DFT results

Compound & Space group & Case & Functional & Result \\
\hline
K2Te3 & Pnma & +1.2% shear strain between [010] and [001] & PBE+D3(BJ) & hole mass (harmonic mean over directions) 1.446 m_e; energy relative to the unstrained cell 0.124 meV/atom; shear stress 0.091 GPa \\
CuAu-ordered Ga2PAs & - & - & GFN1-xTB (tight binding) & bulk modulus 63 GPa \\